First-principles data

According to r²SCAN+rVV10, HgCd$_2$SeS$_2$(110) in Cmc2$_1$, no. 36 has a surface energy σ of 0.40 J m⁻².

According to HSEsol, Rb4LiSn8TeBr3Cl16 in P1 (remark: without LO-TO splitting) has an ω$_{max}$(Γ) of 379 cm-1.

At the DFT-r2SCAN level, ScAlTeO$_6$ in P$\bar{3}$1c, no. 163 shows a rigidity modulus of 103 GPa and a modulus of elasticity of 261 GPa.

According to HSE06+D3, Mg$_2$CdCl$_6$ in C2/m, no. 12 has a calculated bandgap energy of 5.73 eV.